| compound | case | functional | remark | log10 of the net rate per site in s⁻¹ at 150 °C, for this reaction in the absence of competing ones | log10 of the net rate per site in s⁻¹ at 250 °C, for this reaction in the absence of competing ones | log10 of the net rate per site in s⁻¹ at 350 °C, for this reaction in the absence of competing ones | log10 of the net rate per site in s⁻¹ at 450 °C, for this reaction in the absence of competing ones |
|---|---|---|---|---|---|---|---|
| amorphous SiO$_{2}$ with 4.1 OH per 100 Å² of surface | reaction O-H* + Mo(NtBu)2(NMe2)2 → O-Mo(NtBu)(NHtBu)(NMe2)2* (Mo(NtBu)2(NMe2)2 = bis(tert-butylimido)bis(dimethylamido)molybdenum), 1.45 nm² cell, gas at 10 Pa | transition-state theory on HSE06-D3(BJ)//r2SCAN+rVV10 | r2SCAN+rVV10 missed its lab check on sticking probabilities; a lower path may exist; one patch of a glass that a learned potential made; the adsorbed and transition states count from slightly different forms of the surface; the product can fall back, so it assumes a further step that takes 1 s; the reference surface relaxed to a lower form; the slab has a lower form; with estimated vibrations | -2.0 | -5.7 | -8.1 | -9.9 |